DFT results

Q: What does r2SCAN+rVV10 give for a neutral hafnium-site vacancy (site 1 of 3) in monoclinic Hf3NbS8 (space group P2/m) (relative to the pure elements, supercell of 24 atoms) (remark: doubtful: it includes the strain energy of another functional's geometry)?
A: The E_form is 9.54 eV.

Q: What does DFT (PBEsol) give for a neutral nitrogen-site vacancy in cubic Hf4C3N (space group Pm-3m) (relative to the pure elements, supercell of 32 atoms)?
A: The E_form is 4.15 eV.

Task: estimate the DFT (PBEsol) result for a neutral arsenic antisite on the gallium site (site 1 of 4) in monoclinic Ga4Al2As5N (space group Pm) (relative to the pure elements, supercell of 24 atoms).
Answer: E_form 1.47 eV

Q: What does MACE-MPA-0 (machine-learned potential) give for a neutral Si vacancy (site 3 of 3) in Ge3Si3N8 (space group Pm) (28-atom cell, from the pure elements)?
A: The E_form is 11.24 eV.